180° DW on (31-40) in wurtzite-type GaN, IDB* inversion domain boundary, kinks every 3½ unit cells, wall step by motion of these kinks, biaxial strain of +4% normal to the c axis
functional: r2SCAN+rVV10
remark: this method missed its lab check
lattice expansion perpendicular to the wall plane: 6 pm

180° DW on (21-30) in wurtzite-type BeO, IDB* inversion domain boundary, kinks every 2½ unit cells, wall step by motion of these kinks, biaxial strain of -2% normal to the c axis
functional: r2SCAN+rVV10
remark: this method missed its lab check
lattice expansion perpendicular to the wall plane: 2 pm

180° DW on (21-30) in wurtzite-type AlN, IDB* inversion domain boundary, kinks every 2½ unit cells, wall step by motion of these kinks, biaxial strain of +3% normal to the c axis
functional: r2SCAN+rVV10
remark: this method missed its lab check
lattice expansion perpendicular to the wall plane: 4 pm

180° DW on (10-10) in wurtzite-type ZnO, zigzag 180° wall with IDB* atomic structure, -4% biaxial strain ⊥ P_s
functional: r2SCAN+rVV10
remark: this method missed its lab check
lattice expansion perpendicular to the wall plane: 8 pm